RPBE//rev-vdW-DF2 run on the reaction N2H4* → 2 NH2* on Rh(111) precovered with 4.0 NH per nm², 1.01 nm² cell (remark: not checked against measurements) finished: reaction energy E_rxn, non-interacting separate adsorbates = -0.87 eV
rev-vdW-DF2 run on the reaction P(CH3)3* → P(CH3)2* + CH3* on Cu(111) (remark: not checked against measurements) finished: reaction energy E_rxn, non-interacting separate adsorbates = 0.85 eV
rev-vdW-DF2 run on the reaction CHNH2* → NH2* + CH* on Ni/Si-terminated NiSi(111) (remark: not checked against measurements) finished: reaction energy E_rxn, non-interacting separate adsorbates = -0.51 eV
rev-vdW-DF2 run on CHC* → CH* + C* on Co/Si-terminated CoSi(100) (remark: not checked against measurements; the surface itself rearranges) finished: reaction energy E_rxn, non-interacting separate adsorbates = 0.55 eV
optB88-vdW//rev-vdW-DF2 run on I loss from SiCl3I* to give SiCl3* and I* on the Si-terminated (210) facet of TiSi (axis convention b < c < a) (remark: not checked against measurements) finished: reaction energy E_rxn, non-interacting separate adsorbates = -1.69 eV
r2SCAN+rVV10//rev-vdW-DF2 run on reaction Al(CH3CH(CH2)CH3)3Cl* + Ti(N(CH3)2)2Cl* → Ti(CH3CH(CH2)CH3)(N(CH3)2)2Cl* + Al(CH3CH(CH2)CH3)2Cl* on Al-terminated Al3Ti(110) (remark: this method puts whole depositions too far uphill) finished: reaction energy E_rxn, non-interacting separate adsorbates = -0.10 eV
optB88-vdW//rev-vdW-DF2 run on elementary step NH2N* + * → NH2* + N* on Ru(10-11) (remark: not checked against measurements) finished: reaction energy E_rxn, non-interacting separate adsorbates = -1.77 eV
rev-vdW-DF2//r2SCAN+rVV10 run on α-cristobalite SiO2(101) with 4.9 single Si-OH groups per nm², reaction O-AlMe2* → O-Al(CH2)* + CH4 (hydrogen transfer between ligands; following O-H* + AlMe3 → O-AlMe2* + CH4; the grafted Al is bonded to one O and one OH of the surface), cell cross-section 1.63 nm² parallel to the surface (remark: not checked against measurements; other bonds change too) finished: reaction energy to the separated products = -0.87 eV, ΔE_r to the adsorbed product state, prior to desorption = -0.99 eV, energy of desorption of the gaseous product = 0.12 eV
r2SCAN on r2SCAN+rVV10 geometries run on organosilicate glass (SiCOH) with CH3/Si = 1 (Si22C22O33H66 model), reaction Si-O + HCl → Si-Cl + H-O of one molecule with one Si-O bond, single typical site: bond length 1.63 Å, Si under attack with 3 O and 1 C neighbors, departing O with 2 Si neighbors and a bond angle of 145° (remark: the same calculation in r2SCAN+rVV10 missed its lab check on reaction energies; the glass is a bond-switching model) finished: ΔE_r with respect to the isolated gas molecule and the empty glass host (exothermic if < 0) = 0.29 eV
rev-vdW-DF2//r2SCAN+rVV10 run on amorphous Si3N4 with 4.3 NH2 and 4.3 NH per nm², reaction N-H* + CoCp(CO)2 → N-Co(CO)2* + CpH (CoCp(CO)2 = dicarbonyl(cyclopentadienyl)cobalt), 1.16 nm² cell (remark: not checked against measurements; its edge-sharing tetrahedra may be unusually reactive; one patch of a glass that a learned potential made; the slab has a lower form) finished: reaction energy to the adsorbed products, relative to the separated reactants = 0.49 eV, E(separated products) − E(separated reactants) = 0.90 eV, energy required to desorb the gaseous product = 0.41 eV
optB88-vdW//rev-vdW-DF2 run on the reaction MoF3* → MoF2* + F* on Mo(111) (remark: this method puts whole depositions too far uphill) finished: reaction energy E_rxn, non-interacting separate adsorbates = -0.01 eV
r2SCAN+rVV10//rev-vdW-DF2 run on reaction H2* → 2 H* on Si-terminated MnP-type RhSi(011) (axes b < a < c) (remark: not checked against measurements) finished: reaction energy E_rxn, non-interacting separate adsorbates = -0.69 eV
optB88-vdW//rev-vdW-DF2 run on reaction Ti(N(CH3)2)3(NH3)(Cp)* → Ti(N(CH3)2)3(Cp)* + NH3* on N/Ti-terminated TiN(100) (remark: this method puts whole depositions too far uphill) finished: reaction energy E_rxn, non-interacting separate adsorbates = 0.07 eV
HSE06-D3(BJ)//r2SCAN+rVV10 run on amorphous Al2O3 with 7.2 OH per nm², reaction GaMe3 → GaMe2* + Me* (GaMe3 = trimethylgallium), 1.11 nm² cell (remark: not checked against measurements; one patch of a glass that a learned potential made; other bonds change too; the slab has a lower form) finished: reaction energy to the adsorbed products, relative to the separated reactants = -0.67 eV
optB88-vdW//rev-vdW-DF2 run on the reaction MeCpH* → (MeCp)* + H* on Ir(111), MeCpH: 1-methylcyclopentadiene (remark: not checked against measurements) finished: reaction energy E_rxn, non-interacting separate adsorbates = -0.31 eV
r2SCAN+rVV10 run on a-MoO3 surface (4.1 OH nm⁻²) representing the native oxide of molybdenum, reaction O-H* + MoO2Cl2 → O-MoO2Cl* + HCl at a full inhibitor layer of 3-hexyne (bound by hexyne + H* → C6H11*; 2.7 per nm²), cell footprint 1.46 nm² (remark: not checked against measurements; one patch of a glass that a learned potential made; the separated products may be too high) finished: E(separated products) − E(separated reactants) = 0.55 eV